DFT results

When an atomically thin sheet of SnSb2Te4 is calculated with rSCAN, the ionization potential (IP) is 4.90 eV.
We ran DFT-LDA on MnNbSi (#189) (remark: doubtful: a missing or small moment may come from starting with too little spin, or none) and found that its average DOS within approximately ±0.2 eV of the Fermi level is 0.992 states/eV per atom and its largest local magnetic moment (spin contribution) is 0.000 μB.
We ran WC on Pb2TeS (Ima2) (on the lattice of In2TeS) (remark: doubtful) and found that its average DOS within approximately ±0.2 eV of the Fermi level is 0.252 states/eV per atom.
We ran WC on PtCu2Al (R-3m) and found that its theoretical E_gap is 0.00 eV.
We ran HSE06@PBE on ordered In0.5Al0.5P0.5As0.5 (#25) (+0.75% biaxial strain in the (001) plane) and found that its theoretical Eg (direct) is 1.802 eV.
When an atomically thin sheet of TiSnSSe3 is calculated with r²SCAN, the theoretical E_gap is 0.00 eV.
We ran GGA-PBEsol on PdNiSi2 (Pmn21) and found that its average DOS within approximately ±0.2 eV of the Fermi level is 0.266 states/eV per atom.
When KCdF3 (Pm-3m) (on the lattice of KZnF3) is calculated with WC, the arithmetic mean of the Voigt and Reuss shear moduli is 27.16 GPa, the polycrystalline Young's modulus (Hill) is 77.56 GPa, the c11 is 341.9 GPa, the c12 is 96.86 GPa and the c44 is 2.37 GPa.